RPBE//rev-vdW-DF2 gives the reaction Ta((CH3)3CN)(N(CH3)2)* → Ta(N(CH3)2)* + (CH3)3CN* on Al-terminated Al3Ta(110) (remark: this method puts whole depositions too far uphill) a reaction energy (each species adsorbed separately) of 0.87 eV.
optB88-vdW//r²SCAN+rVV10 gives the reaction MoCl5 → MoCl4* + Cl* at a full inhibitor layer of butanoic acid (bound by nPrCOOH + OH* → C4H7O2* + H2O; 4.5 per nm²), less one molecule per cell, on amorphous Al2O3 with 7.2 OH per nm² (1.11 nm² cell) (remark: not checked against measurements; one patch of a glass that a learned potential made; the reference layer relaxed to a lower form; the slab has a lower form) a reaction energy (from the separated reactants to the adsorbed products) of -0.46 eV.
rev-vdW-DF2//r²SCAN+rVV10 gives the etch step (*Si)SiF3 + HF(g) + NH3(g) → *SiH + NH3(g) + SiF4(g) (HF breaking the last Si-Si back bond, with NH3 as the proton's relay; once the site has reacted with 2 HF) on H-covered Si(110) with one adatom bound to each topmost Si (cell area 1.25 nm²) (remark: not checked against measurements; may include the relief of strain in an etched pit) a reaction energy (from the separated reactants to the separated products) of -2.44 eV, a reaction energy (from the separated reactants to the adsorbed products, before desorption) of -2.82 eV and a desorption energy of both gaseous products of 0.38 eV.
r²SCAN+rVV10 predicts that the reaction GeH4(g) + H* → GeH3* + H2(g) (exchange with a surface group; the molecule's Ge atom gives one of its own H atoms to the leaving group, and takes the surface's) at a surface Si atom on H-terminated Si0.75Ge0.25(001)-(2×1) at the in-plane lattice parameter of Si (−1.0% strain) (2.36 nm² supercell) (remark: not checked against measurements; one random arrangement of the alloy; other bonds change too) has a reaction energy (from the separated reactants to the separated products) of -0.30 eV, a reaction energy (from the separated reactants to the adsorbed products, before desorption) of -0.34 eV and a desorption energy of the gaseous product of 0.03 eV.
HSE06-D3(BJ)//r²SCAN+rVV10 gives the etch step HCl(g) → Cl (on 1 Hf) + H (on 1 O) (HCl splitting its H-Cl bond, starting over Hf and O) on hydroxylated monoclinic HfO2(-111) with 2.3 terminal OH, 2.3 bridging OH and 2.3 H2O per nm² (1.31 nm² supercell) (remark: not checked against measurements) a reaction energy (from the separated reactants to the product) of -1.61 eV and an energy of the same dissociation (from the separated reactants to its lowest product found, which may be bonded otherwise than in the equation) of -1.77 eV.
ωB97M-V//r²SCAN+rVV10 with a CCSD(T) cluster correction gives the reaction O-H* + (O)2GaEt* → (O)3Ga* + C2H6 (later ligand exchange; following O-H* + GaEt3 → O-GaEt2* + C2H6 and then O-H* + O-GaEt2* → (O)2GaEt* + C2H6; the grafted Ga is bonded to two O of the surface) on amorphous SiO2 with a surface OH concentration of 4.1 per nm² (1.45 nm² supercell) (remark: not checked against measurements; may be largely strain; one patch of a glass that a learned potential made) a reaction energy (to the separated products) of 1.01 eV, a reaction energy (to the adsorbed products, before desorption) of 0.67 eV and a desorption energy of the gaseous product of 0.34 eV.
RPBE//rev-vdW-DF2 predicts that the reaction Rh(MeCp)(chd)* + O* → Rh(cyclo[CH2CHCHCHCHCH])(MeCp)* + OH* on Rh(111) (chd: 1,3-cyclohexadiene) (remark: this method puts whole depositions too far uphill) has a reaction energy (each species adsorbed separately) of -0.61 eV.
RPBE//rev-vdW-DF2 gives the decomposition of adsorbed SiIN(C(CH3)(NCH3))(CH3) to adsorbed N,N'-dimethylacetamidinate and adsorbed SiI over the Ni/Si-terminated (111) surface of NiSi (Me-amd: N,N'-dimethylacetamidinate) (remark: not checked against measurements) a reaction energy (each species adsorbed separately) of -0.88 eV.
rev-vdW-DF2 predicts that SiH3OH(a) → SiH3(a) + OH(a) at the Si-terminated Mo3Si(110) surface (remark: not checked against measurements) has a reaction energy (each species adsorbed separately) of 0.24 eV.
r²SCAN+rVV10 gives the etch step (*N)3SiF + CHF3(g) → (*N)2SiF2 + *N(CHF2) (CHF3 breaking the Si-N back bond) on amorphous Si3N4 with 4.3 F and 4.3 NH per nm² (at the Si that starts bonded to F at 1.58, N at 1.73, N at 1.77 and N at 1.80 Å, whose 1.73 Å bond breaks, 1.16 nm² cell) (remark: not checked against measurements; its edge-sharing tetrahedra may be unusually reactive; one patch of a glass that a learned potential made; one site of one small amorphous model; the surface is metastable, as it has a lower form) a reaction energy (from the separated reactants to the product) of 0.59 eV.
r²SCAN+rVV10//rev-vdW-DF2 gives the reaction MoH2Cp2* → MoHCp2* + H* on Mo/N-terminated β-Mo2N(001) (remark: this method puts whole depositions too far uphill) a reaction energy (each species adsorbed separately) of 0.29 eV.
rev-vdW-DF2 gives the reaction MoCpN(CO)2* → MoCp(CO)2* + N* on Mo(110) (remark: this method puts whole depositions too far uphill) a reaction energy (each species adsorbed separately) of 0.31 eV.
RPBE//rev-vdW-DF2 gives bond scission in adsorbed SiBrCl3 yielding SiCl3* + Br* on the Si/Ti-terminated (131) plane of the C54 polymorph of TiSi2 (Miller indices for a < b < c) (remark: not checked against measurements) a reaction energy (each species adsorbed separately) of -2.26 eV.
r²SCAN+rVV10//rev-vdW-DF2 predicts that SiF3CH3 dissociation into CH3 and SiF3 on the Si-terminated (011) surface of PtSi (lattice axes b < a < c) (remark: not checked against measurements) has a reaction energy (each species adsorbed separately) of -1.34 eV.
rev-vdW-DF2 predicts that the conversion of adsorbed Ti(NH3)Br4 to adsorbed Ti(HBr)(NH2)Br3 on the N/Ti-terminated TiN(100) surface (remark: this method puts whole depositions too far uphill; a bond is so stretched that an adsorbate may be little more than its pieces) has a reaction energy (each species adsorbed separately) of 1.32 eV.
HSE06-D3(BJ)//r²SCAN+rVV10 predicts that the reaction Cl* + H* → HCl(g) (recombinative desorption) at the two atoms of one dimer (Ge-Cl and Ge-H) on otherwise clean Ge(001)-2×1, strained by −1.5% in its plane (2.48 nm² cell) (remark: not checked against measurements) has a reaction energy (to the separated products) of 1.89 eV, a reaction energy (to the adsorbed products, before desorption) of 1.56 eV and a desorption energy of the gaseous product of 0.33 eV.
r²SCAN+rVV10//rev-vdW-DF2 predicts that the reaction Ni(CH3N(CH3)CH2CHN(CH3)CH3)Cl2* → NiCl2* + CH3N(CH3)CH2CHN(CH3)CH3* on Ni-terminated δ-Ni2Si(100) (axes b < a < c) (remark: this method puts whole depositions too far uphill) has a reaction energy (each species adsorbed separately) of -0.45 eV.
RPBE//rev-vdW-DF2 gives the reaction BN* → B* + N* on Al/Rh-terminated RhAl(110) (remark: not checked against measurements) a reaction energy (each species adsorbed separately) of 1.05 eV.
optB88-vdW//rev-vdW-DF2 predicts that the dissociation of SiClI* into SiCl* and I* on Si-terminated hexagonal MoSi2(10-11) (remark: not checked against measurements; the surface itself rearranges) has a reaction energy (each species adsorbed separately) of -0.46 eV.
HSE06-D3(BJ)//r²SCAN+rVV10 predicts that the reaction I* + H* → HI(g) (recombinative desorption) at the two atoms of one dimer (Ge-I and Ge-H) on otherwise H-covered Si(001)-2×1 (2.36 nm² cell) (remark: not checked against measurements) has a reaction energy (to the separated products) of 2.62 eV.
r²SCAN+rVV10//rev-vdW-DF2 predicts that Ru(CO)3* dissociation into Ru(CO)2* and CO* on Ru(0001) (remark: this method puts whole depositions too far uphill) has a reaction energy (each species adsorbed separately) of -0.18 eV.
r²SCAN+rVV10//rev-vdW-DF2 gives the dissociation of Ti(N(CH3)2)Cl2* into TiCl2* and N(CH3)2* on Al-terminated γ-TiAl(110) (remark: this method puts whole depositions too far uphill; the energy of spin polarization is rev-vdW-DF2's; the slab's lower magnetic state isn't used) a reaction energy (each species adsorbed separately) of 0.40 eV.
RPBE//r²SCAN+rVV10 gives the ligand transfer F* + BCl3 → Cl* + BFCl2, which hands Cl to a top Ga atom (originally bonded to 5 F) on GaF3(01-12) at its fivefold site (2.01 nm² supercell) (remark: not checked against measurements; the ligand ends on another atom) a reaction energy (from the separated reactants to the separated products) of -0.66 eV and a desorption energy of the gaseous product of -0.91 eV.
HSE06-D3(BJ)//r²SCAN+rVV10 predicts that the reaction H* + H* → H2(g) (recombinative desorption) at the two atoms of one dimer (Si-H and Si-H) on hydrogen-terminated Si(001)-2×1 surface with one gallium atom on the nearest equivalent top-layer site that is not bonded to the reacting site (Ga left uncapped by H, simulation cell 2.36 nm² in area) (remark: not checked against measurements) has a reaction energy (to the separated products) of 2.15 eV, a reaction energy (to the adsorbed products, before desorption) of 2.08 eV and a desorption energy of the gaseous product of 0.08 eV.
RPBE//rev-vdW-DF2 gives the reaction C2* → 2 C* on Al-terminated θ-CuAl2(001) (remark: not checked against measurements) a reaction energy (each species adsorbed separately) of -0.02 eV.
ωB97M-V//r²SCAN+rVV10 predicts that the reaction SiH2Cl2(g) → SiHCl2* + H* (dissociative adsorption) at two neighbouring atoms of a step's edge (bare Si and bare Si) on bilayer-stepped 4H-SiC(000-1), otherwise H-saturated (2.62 nm² supercell) (remark: not checked against measurements; a structure isn't fully relaxed; its electronic state is in doubt) has a reaction energy (from the separated reactants to the product) of -3.58 eV.
PBE0-D3(BJ) on r²SCAN+rVV10 geometries gives the reaction Si-O + H2S → Si-SH + H-O of one molecule with one Si-O bond in OSG network (SiCOH) of composition Si27C18O45H54 with 1.5 silicon atoms per CH3 group (for one representative 1.62 Å Si–O bond, attacked Si coordinated by 4 O, leaving O by 2 Si, Si–O–Si angle 139°) (remark: the same calculation in r2SCAN+rVV10 missed its lab check on reaction energies; the glass is a bond-switching model) a reaction energy (from the free gas and the empty glass, negative if favourable) of 0.61 eV.
r²SCAN+rVV10//rev-vdW-DF2 gives Sc(CH3CH(CH2)CH3)I2* → ScI2* + CH3CH(CH2)CH3* on the Al/Sc-terminated Al3Sc(111) surface (remark: this method puts whole depositions too far uphill) a reaction energy (each species adsorbed separately) of 0.24 eV.
r²SCAN+rVV10//rev-vdW-DF2 predicts that the reaction C2H6* → 2 CH3* on N-terminated ε-TaN(10-11) (remark: not checked against measurements) has a reaction energy (each species adsorbed separately) of -0.90 eV.
rev-vdW-DF2 predicts that the reaction Al(N(CH3)2)2(EtCp)* → Al(N(CH3)2)2* + (EtCp)* on Al/Ir-terminated IrAl(110) (remark: this method puts whole depositions too far uphill) has a reaction energy (each species adsorbed separately) of -0.61 eV.
optB88-vdW//rev-vdW-DF2 gives the reaction CH3CC* → CH3C* + C* on Ir(111) (remark: not checked against measurements) a reaction energy (each species adsorbed separately) of -0.71 eV.
rev-vdW-DF2 gives the elementary step *IrCl3 + *SiCl3 → *IrCl2 + *SiCl4 on the Si-terminated (011) surface of IrSi (b < a < c setting) (remark: this method puts whole depositions too far uphill; a bond is so stretched that an adsorbate may be little more than its pieces) a reaction energy (each species adsorbed separately) of 0.74 eV.